DFT results

| Crystal | Space group | System | Functional | Remark | Surface formation energy [J/m²] |
|---|---|---|---|---|---|
| tetragonal Al1 Ga1 K2 Se4 | I-42m, tetragonal | (1 1 0) surface | DFT-r2SCAN | - | 0.20 |
| tetragonal Ca7 Cu8 O16 Pb1 | P4/mmm, tetragonal | (0 0 1) surface | DFT-r2SCAN | - | 1.07 |
| tetragonal Al1 K1 Na1 Ni2 Rh2 Si3 | P4mm, tetragonal | (0 0 1) surface, non-spin-polarized | r²SCAN+rVV10 | - | 0.54 |
| Ti2NbN3 | P4/nmm | (110) surface | DFT-r2SCAN | - | 1.35 |
| hexagonal K2 S6 Ta3 | P63/mcm, hexagonal | (0001) surface | DFT-r2SCAN | - | 0.39 |
| orthorhombic S1 Si1 | Cmcm, orthorhombic | (0 1 0) surface | r²SCAN+rVV10 | - | 0.13 |
| cubic In7 P8 Tl1 | F-43m, cubic | (1 1 0) surface | r²SCAN+rVV10 | - | 0.82 |
| tetragonal Be1 N4 Si1 Sn1 Zn1 | I-4, tetragonal | (1 0 2) surface | DFT-r2SCAN | may be polar | 2.19 |
| Zr3Ni2Si3 | Pnma | (201) surface, no spin | DFT-r2SCAN | - | 1.75 |
| Sr3SiO5 | P63mc | (10-10) surface | DFT-r2SCAN | - | 1.04 |
| tetragonal Pd8 Ti1 | I4/mmm, tetragonal | (1 1 0) surface | DFT-r2SCAN | - | 1.62 |
| tetragonal Ga1 Mg1 Pt4 | I4/mmm, tetragonal | (1 1 6) surface | DFT-r2SCAN | - | 1.39 |